Simulation summary

Calculations on the reactant complex of the gas-phase reaction Si(OCH3)3(CH2CH2CH3) + Si(OH)(OSiH3)3 → Si(OH)(OCH3)2(CH2CH2CH3) + Si(OCH3)(OSiH3)3 (singlet; second reactant: a molecular model of a lone silanol; surface modeled: silica) with ωB97X-D3(BJ) yield an entropy change from the isolated reactants at 298 K and 1 bar of -221.7 J/(mol K) and a Hirshfeld partial charge summed over the first reactant's atoms of 0.18 e.
Calculations on the gas-phase dissociative ionization e⁻ + ScPhCl2 → ScPhCl⁺ + Cl + 2 e⁻ with ωB97M-V//ωB97X-D3(BJ) (remark: not checked against measurements) yield a reaction threshold energy from thermochemistry at 0 K of 11.38 eV.
Calculations on a nearest-neighbor Be_B–Mg_B pair in cubic boron nitride (most stable geometry for each charge state) with DD-r2SCAN (remark: the pair may not be bound; not checked against measurements) yield a lowest diagonal component of the elastic dipole tensor in its principal axes, for charge state -2 and a Fermi level at the valence band edge (positive if it swells the crystal) of 30.1 eV, an intermediate principal value of the force dipole tensor (elastic dipole, positive for dilation of the crystal) in the -2 charge state, EF at the valence band top of 35.0 eV and a maximum eigenvalue of the elastic dipole tensor Pij for q = -2 and EF = E_VBM (positive = expansive) of 36.6 eV.
Calculations on the reaction O-H* + SnMe(NMe2)3 → O-SnMe(NMe2)2* + HNMe2 (first ligand exchange) on hydroxylated bixbyite In2O3(111), with 3.4 bridging OH per nm² (1.78 nm² cell) with r2SCAN+rVV10 (remark: this method missed its lab check on barriers; a barrierless path may exist; the path ends above the lowest product, and the step's own rise may be far lower; the saddle may be that of another motion) yield a maximum uphill energy along the full pathway through desorption, from any state to any later one of 0.96 eV.
With r2SCAN meta-GGA, we obtain for a nearest-neighbor N_O–Ti_Ga pair in beta-gallium sesquioxide (charge 0, at a 3-fold site of O and a 6-fold site of Ga, Cs symmetry, local vibrational mode: the only one, mainly a stretch of Ti-N) (remark: its lab check passed, but had no case like this) a ν_harm(¹⁵N) − ν_harm(¹⁴N) for isotopic substitution of the defect N of -24.8 cm⁻¹ and an isotope shift of the harmonic wavenumber for ⁴⁶Ti in place of ⁴⁸Ti at a Ti 1.79 Å from the defect's N of 1.8 cm⁻¹.
Calculations on an O atom (bonded to 2 Ga and 1 Zn; 3.07 Å from the defect) at an O vacancy (charge 0; the missing O was bonded to 3 Ga; nearest metals Ga at 1.5 Å, Ga at 1.8 Å, Ga at 2.4 Å, Zn at 3.2 Å and Ga at 3.5 Å) in non-crystalline Ga-Zn oxide of metal composition Ga:Zn = 5:1 with LAK on r2SCAN geometries (remark: such values missed their lab check; a learned potential made the glass) yield a nuclear quadrupole coupling constant C_Q of ¹⁷O of 5.42 MHz.
Calculations on the etch step (*O)3Si(OH) + HF(g) + NH3(g) → (*O)2SiF(OH) + *OH + NH3(g) (HF breaking the Si-O back bond, with NH3 as the proton's relay) on noncrystalline SiO2 with a mixed termination of Me3SiO (2.1 per nm²) and OH (2.1 per nm²) (Si site, reactant r(Si-O) = 1.60, 1.61, 1.62, 1.65 Å, rupture of the 1.61 Å bond, A_cell = 1.45 nm²) with r2SCAN+rVV10 (remark: this method missed its lab check on barriers; a lower path may exist; one patch of a glass that a learned potential made; one site of one small amorphous model) yield a relative TS energy (separated reactants = 0) of 0.08 eV and an energy barrier for the reverse reaction, starting from an intermediate of 0.16 eV.
With r2SCAN-D4//ωB97X-D3(BJ), we obtain for the gas-phase protolysis MoO2(acac)2 + HI → MoO2(acac)I + Hacac (Hacac: acetylacetone (enol), acac: acetylacetonate) (remark: the same calculation in ωB97M-V missed its lab check on activation energies) an activation enthalpy at 298 K relative to the separated reactants on the singlet surface of 42.6 kJ/mol.
With r2SCAN ΔSCF on r2SCAN+rVV10 geometries, we obtain for an N atom (in C3H8N; bonded to 2 C, and to Ti of the surface) of reacted Ti(NEtMe)4 (split into C9H24N3Ti (on Si and Ti) and C3H8N (on Ti)) on clean C54-TiSi2(001) slab (θ = 0.64 nm⁻²) (remark: not checked against measurements; the thin slab distorts; the surface is metastable, as it has a lower form; other products may be lower) a core-level N 1s binding-energy shift (relative to N bonded to 2 C and Ti in gaseous Ti(NEtMe)4, after adding the adsorbate-free surface's work function) of -1.35 eV, an initial-state part of the N 1s shift (relative to N bonded to 2 C and Ti in gaseous Ti(NEtMe)4, after adding the adsorbate-free surface's work function) of 0.93 eV and a final-state (screening) part of the N 1s shift (relative to N bonded to 2 C and Ti in gaseous Ti(NEtMe)4, after adding the adsorbate-free surface's work function) of -2.28 eV.
With r2SCAN meta-GGA, we obtain for Al2S2Se monolayer, α-In2Se3 structure, sulfur-aluminum-selenium-aluminum-sulfur from the bottom (in a form with sixfold metals and the middle anion off-centre, on the polar form's lattice) (remark: not checked against measurements) a total energy minus that of the polar structure of 75.79 meV per 5-atom cell.
Calculations on a Zn atom (neighbours O at 1.86, 1.88 and 2.00 Å; nearest metal In at 2.82 Å; 4.59 Å from the defect) at an O vacancy holding one H (charge 0; as H on metal; the missing O was bonded to 1 In and 2 Ga; nearest metals Ga at 1.7 Å, Ga at 1.7 Å, Zn at 2.9 Å, In at 3.4 Å and Zn at 3.5 Å) in amorphous InGaZnO4 (cooled at 270 K/ps) with r2SCAN meta-GGA (remark: a learned potential made the glass; this form is never the stable one in HSE06) yield a s-like net spin within the atom's PAW radius of 0.021 electrons, a spin-up minus spin-down p occupancy of the atom's PAW sphere of 0.043 electrons and a d spin density integrated over the atom's PAW sphere of 0.021 electrons.
Calculations on Si2H6 adsorbed on Ir(211) precovered with hexafluoroacetylacetonate at 1.6 per nm² (1.82 nm² cell, hfac: hexafluoroacetylacetonate) with rev-vdW-DF2 (remark: this method missed its lab check on clean surfaces; it may split as it lands) yield an Ead (negative = bound) of -0.43 eV.